DFT results

a-InGaZnO4 at a low density of 5.24 g/cm³, O atom (neighbours Ga at 1.86 Å (which has 4 O), Ga at 1.87 Å (4 O), In at 2.23 Å (5 O)), defect-free quenched configuration #3, spectral broadening 1 eV, measured ZnO peak used as the energy calibration standard / LAK with a full core hole on r²SCAN geometries (remark: not checked against measurements; a learned potential made the glass) / absolute height of the 1st of 2 peaks in the oxygen K-edge absorption spectrum: 1.11 Mb / X-ray absorption cross-section σ at the 2nd of 2 O K-edge peaks: 1.20 Mb